DFT-r2SCAN run on In2O3 with an amorphous structure, O atom (bonded to 4 In at 2.12 to 2.29 Å), non-defective cell, melt-quench realization 6 (remark: such values missed their lab check; a learned potential made the glass; the sign means little, as η is near 1) finished: ¹⁷O C_Q = 1.82 MHz, asymmetry η_Q of the quadrupole coupling tensor = 0.92
DFT-r2SCAN run on amorphous In-Ga-Zn oxide (In:Ga:Zn = 1:2:1), O atom (bonded to 1 Ga and 2 Zn; 3.28 Å from the defect) at an O vacancy holding one H (charge +1; as H on metal; the missing O was bonded to 1 In and 2 Ga; nearest metals Ga at 1.7 Å, In at 2.7 Å, Ga at 2.9 Å, Ga at 3.0 Å and Zn at 3.1 Å) (remark: such values missed their lab check; a learned potential made the glass) finished: ¹⁷O C_Q = 5.22 MHz, asymmetry η_Q of the quadrupole coupling tensor = 0.84
LAK on r2SCAN geometries run on a-InGaZnO (In:Ga:Zn = 3:1:1), O atom (bonded to 3 In and 1 Zn; 2.57 Å from the defect) at an O vacancy holding one H (charge -1; as H on metal; the missing O was bonded to 2 In and 2 Zn; nearest metals Zn at 1.8 Å, Zn at 1.9 Å, In at 2.1 Å, In at 2.6 Å and Zn at 3.7 Å) (remark: such values missed their lab check; a learned potential made the glass; it may ionize in a larger cell; metals trap two of the electrons, and in HSE06 such forms are almost never as stable as charge +1) finished: ¹⁷O C_Q = 1.90 MHz
LAK on r2SCAN geometries run on amorphous GaZnO_x (Ga/Zn = 5/1), O atom (bonded to 2 Ga; 2.68 Å from the defect) at an O vacancy holding one H (charge +1; as H on metal; the missing O was bonded to 3 Ga; nearest metals Ga at 1.6 Å, Ga at 2.0 Å, Ga at 3.0 Å, Ga at 3.1 Å and Zn at 3.3 Å) (remark: such values missed their lab check; a learned potential made the glass; includes a lasting rearrangement of the glass) finished: ¹⁷O C_Q = -4.69 MHz
LAK on r2SCAN geometries run on a-InGaZnO (In:Ga:Zn = 1:3:6), O atom (neighbours Ga at 1.88 Å (which has 5 O), Zn at 1.88 Å (4 O), Zn at 1.92 Å (4 O); 3.15 Å from the defect) at interstitial H (charge -1; as H on metal; nearest metals Zn at 1.6 Å, Zn at 1.9 Å, Zn at 2.7 Å, Ga at 2.9 Å and Zn at 3.3 Å) (remark: such values missed their lab check; a learned potential made the glass; usually not the lowest form at this charge; includes a lasting rearrangement of the glass) finished: ¹⁷O C_Q = 5.48 MHz, asymmetry η_Q of the quadrupole coupling tensor = 0.10
DFT-r2SCAN run on a-InGaZnO (In:Ga:Zn = 1:4:1), O atom (bonded to 3 Ga at 1.85 to 1.98 Å), non-defective cell, melt-quench realization 3 (remark: such values missed their lab check; a learned potential made the glass) finished: ¹⁷O C_Q = 4.95 MHz, asymmetry η_Q of the quadrupole coupling tensor = 0.14
HSE06 on r2SCAN geometries run on Ga2O3 with an amorphous structure, O atom (bonded to 3 Ga; 2.88 Å from the defect) at an O vacancy holding one H (charge -1; as H on metal; the missing O was bonded to 3 Ga; nearest metals Ga at 1.9 Å, Ga at 2.0 Å, Ga at 2.2 Å, Ga at 3.0 Å and Ga at 3.2 Å) (remark: such values missed their lab check; a learned potential made the glass; metals trap two of the electrons) finished: ¹⁷O C_Q = 5.51 MHz
DFT-r2SCAN run on amorphous In-Ga oxide (In:Ga = 1:5), O atom (of a hydroxyl; neighbours Ga at 1.91 Å (which has 4 O), Ga at 2.03 Å (5 O); H at 1.005 Å; 1.0 Å from the defect) at interstitial H (charge -1; as a hydroxyl; nearest metals Ga at 2.5 Å, Ga at 2.5 Å, Ga at 2.6 Å, Ga at 2.6 Å and Ga at 2.9 Å) (remark: such values missed their lab check; a learned potential made the glass; metals trap two of the electrons, and in HSE06 such forms are almost never as stable as charge +1; includes a lasting rearrangement of the glass) finished: ¹⁷O C_Q = 5.72 MHz, asymmetry η_Q of the quadrupole coupling tensor = 0.32
DFT-r2SCAN run on amorphous InGaO_x (In/Ga = 2/1), O atom (bonded to 3 In and 1 Ga at 1.86 to 2.41 Å), non-defective cell, melt-quench realization 4 (remark: such values missed their lab check; a learned potential made the glass) finished: ¹⁷O C_Q = 2.99 MHz, asymmetry η_Q of the quadrupole coupling tensor = 0.46
LAK on r2SCAN geometries run on a-InGaZnO (In:Ga:Zn = 2:1:3), O atom (bonded to 4 In; to 3 In without the defect; 3.20 Å from the defect) at an O vacancy (charge 0; the missing O was bonded to 3 In and 1 Zn; nearest metals In at 1.7 Å, Zn at 1.9 Å, In at 2.5 Å, In at 2.6 Å and In at 3.2 Å) (remark: such values missed their lab check; a learned potential made the glass; includes a lasting rearrangement of the glass) finished: ¹⁷O C_Q = -2.22 MHz
HSE06 on r2SCAN geometries run on amorphous In-Ga-Zn oxide (In:Ga:Zn = 1:1:2), O atom (bonded to 2 In and 1 Ga; 3.33 Å from the defect) at interstitial H (charge -1; as H on metal; nearest metals Zn at 1.7 Å, Zn at 1.8 Å, Zn at 2.8 Å, Zn at 3.0 Å and In at 3.0 Å) (remark: such values missed their lab check; a learned potential made the glass; usually not the lowest form at this charge) finished: ¹⁷O C_Q = 4.64 MHz
HSE06 on r2SCAN geometries run on a-InGaZnO (In:Ga:Zn = 2:3:1), O atom (bonded to 2 In and 1 Ga; to 2 In, 1 Ga and 1 Zn without the defect; 2.96 Å from the defect) at an O vacancy (charge 0; the missing O was bonded to 3 In and 1 Ga; nearest metals In at 1.7 Å, In at 2.3 Å, Ga at 2.5 Å, Ga at 2.8 Å and In at 2.8 Å) (remark: such values missed their lab check; a learned potential made the glass; the sign means little, as η is near 1) finished: ¹⁷O C_Q = 3.80 MHz
HSE06 on r2SCAN geometries run on a-InGaZnO (In:Ga:Zn = 1:3:2), O atom (bonded to 1 In and 2 Ga; 3.14 Å from the defect) at an O vacancy holding one H (charge -1; as H on metal; the missing O was bonded to 2 Ga and 1 Zn; nearest metals Ga at 1.5 Å, Ga at 1.6 Å, Zn at 2.0 Å, Ga at 3.5 Å and Zn at 3.5 Å) (remark: such values missed their lab check; a learned potential made the glass; metals trap two of the electrons, and in HSE06 such forms are almost never as stable as charge +1) finished: ¹⁷O C_Q = 5.18 MHz
LAK on r2SCAN geometries run on amorphous InGaO_x (In/Ga = 1/2), O atom (bonded to 2 In and 1 Ga; 2.00 Å from the defect) at an O vacancy (charge 0; the missing O was bonded to 2 In and 1 Ga; nearest metals Ga at 1.4 Å, In at 2.1 Å, In at 2.5 Å, Ga at 2.9 Å and Ga at 3.3 Å) (remark: such values missed their lab check; a learned potential made the glass) finished: ¹⁷O C_Q = 5.21 MHz
LAK on r2SCAN geometries run on InGaZnO4 quenched into the amorphous state at 3 K ps⁻¹, O atom (bonded to 2 In and 2 Ga; 3.56 Å from the defect) at an O vacancy (charge +2; the missing O was bonded to 1 In, 1 Ga and 1 Zn; nearest metals In at 2.1 Å, Ga at 2.4 Å, Zn at 2.7 Å, Ga at 3.6 Å and Ga at 3.7 Å) (remark: such values missed their lab check; a learned potential made the glass; includes a lasting rearrangement of the glass) finished: ¹⁷O C_Q = -2.80 MHz
HSE06 on r2SCAN geometries run on amorphous In-Ga oxide (In:Ga = 1:1), O atom (neighbours Ga at 1.81 Å (which has 4 O), Ga at 1.92 Å (5 O), In at 2.22 Å (5 O); 3.31 Å from the defect) at an O vacancy holding one H (charge -1; as H on metal; the missing O was bonded to 3 In and 1 Ga; nearest metals Ga at 1.5 Å, In at 2.4 Å, In at 2.4 Å, In at 2.5 Å and Ga at 3.6 Å) (remark: such values missed their lab check; a learned potential made the glass; it may ionize in a larger cell; metals trap two of the electrons, and in HSE06 such forms are almost never as stable as charge +1; the sign means little, as η is near 1) finished: ¹⁷O C_Q = -5.59 MHz, asymmetry η_Q of the quadrupole coupling tensor = 0.98
HSE06 on r2SCAN geometries run on amorphous InGaO_x (In/Ga = 3/1), O atom (bonded to 4 In; 2.81 Å from the defect) at interstitial H (charge +1; as a hydroxyl; nearest metals Ga at 2.4 Å, In at 2.6 Å, In at 2.7 Å, In at 2.8 Å and In at 3.1 Å) (remark: such values missed their lab check; a learned potential made the glass; the sign means little, as η is near 1) finished: ¹⁷O C_Q = 1.80 MHz
HSE06 on r2SCAN geometries run on amorphous GaZnO_x (Ga/Zn = 1/1), O atom (bonded to 3 Ga at 1.83 to 1.90 Å), non-defective cell, melt-quench realization 6 (remark: such values missed their lab check; a learned potential made the glass) finished: ¹⁷O C_Q = 5.78 MHz
DFT-r2SCAN run on amorphous InZnO_x (In/Zn = 1/2), O atom (bonded to 2 In and 2 Zn; 2.82 Å from the defect) at interstitial H (charge -1; as H on metal; nearest metals In at 1.8 Å, Zn at 1.9 Å, Zn at 2.1 Å, In at 2.9 Å and In at 2.9 Å) (remark: such values missed their lab check; a learned potential made the glass; usually not the lowest form at this charge) finished: ¹⁷O C_Q = 2.38 MHz, asymmetry η_Q of the quadrupole coupling tensor = 0.88
DFT-r2SCAN run on a-InGaZnO (In:Ga:Zn = 2:1:1), O atom (bonded to 2 In and 2 Zn; 3.79 Å from the defect) at an O vacancy with one H 2.1 Å away (charge -1; as H on metal; the missing O was bonded to 2 In and 1 Ga; the metals nearest to the vacant site are Ga at 1.5 Å, In at 1.7 Å, In at 2.3 Å, Ga at 3.8 Å and In at 3.9 Å) (remark: such values missed their lab check; a learned potential made the glass; metals trap two of the electrons, and in HSE06 such forms are almost never as stable as charge +1) finished: ¹⁷O C_Q = 4.31 MHz, asymmetry η_Q of the quadrupole coupling tensor = 0.36
DFT-r2SCAN run on a-InGaZnO (In:Ga:Zn = 3:2:1), O atom (of a hydroxyl; neighbours Zn at 1.93 Å (which has 4 O), Zn at 1.94 Å (4 O); H at 0.983 Å; 0.98 Å from the defect) at interstitial H (charge +1; as a hydroxyl; nearest metals Zn at 2.4 Å, Ga at 2.5 Å, Zn at 2.5 Å, In at 2.9 Å and In at 3.1 Å) (remark: such values missed their lab check; a learned potential made the glass) finished: ¹⁷O C_Q = 6.69 MHz, asymmetry η_Q of the quadrupole coupling tensor = 0.47
HSE06 on r2SCAN geometries run on amorphous GaZnO_x (Ga/Zn = 1/5), O atom (bonded to 1 Ga and 3 Zn; 3.17 Å from the defect) at an O vacancy holding one H (charge +1; as H on metal; the missing O was bonded to 1 Ga and 3 Zn; nearest metals Ga at 1.7 Å, Zn at 2.0 Å, Zn at 2.3 Å, Zn at 2.4 Å and Zn at 3.4 Å) (remark: such values missed their lab check; a learned potential made the glass) finished: ¹⁷O C_Q = 3.11 MHz
HSE06 on r2SCAN geometries run on amorphous Ga-Zn oxide (Ga:Zn = 2:1), O atom (bonded to 3 Ga; 2.97 Å from the defect) at an O vacancy holding two H (charge 0; as two H on metals; the missing O was bonded to 2 Ga and 2 Zn; nearest metals Zn at 1.7 Å, Ga at 2.0 Å, Ga at 2.2 Å, Zn at 2.4 Å and Zn at 3.5 Å) (remark: such values missed their lab check; a learned potential made the glass) finished: ¹⁷O C_Q = 5.52 MHz
HSE06 on r2SCAN geometries run on amorphous InZnO_x (In/Zn = 1/1), O atom (bonded to 4 In; 3.29 Å from the defect) at interstitial H (charge -1; as a hydroxyl; nearest metals Zn at 2.5 Å, Zn at 2.7 Å, In at 2.8 Å, In at 2.8 Å and In at 3.0 Å) (remark: such values missed their lab check; a learned potential made the glass; it may ionize in a larger cell; metals trap two of the electrons, and in HSE06 such forms are almost never as stable as charge +1) finished: ¹⁷O C_Q = 2.17 MHz